DFT results

ωB97M-V//ωB97X-D3(BJ) run on gaseous PHMe, name: hydrido(methyl)phosphorus finished: P 3p character of the orbital vacated on vertical ionization = 93 %, H 1s character of the orbital vacated on vertical ionization = 5 %, r_rms (ionized orbital, vertical ionization) = 1.5 Å
ωB97M-V//ωB97X-D3(BJ) run on gaseous PH2(OtBu), name: (tert-butoxy)phosphine finished: P 3p character of the orbital vacated on vertical ionization = 56 %, P 3s character of the orbital vacated on vertical ionization = 14 %, H 1s character of the orbital vacated on vertical ionization = 12 %, O 2p character of the orbital vacated on vertical ionization = 10 %, C 2p character of the orbital vacated on vertical ionization = 5 %, r_rms (ionized orbital, vertical ionization) = 1.6 Å